{"compound": "Li2MgBr2Cl2", "space_group": "Cmmm", "method": "r2SCAN meta-GGA", "average bond length from Cl to its 4 closest atoms [Å]": 2.609}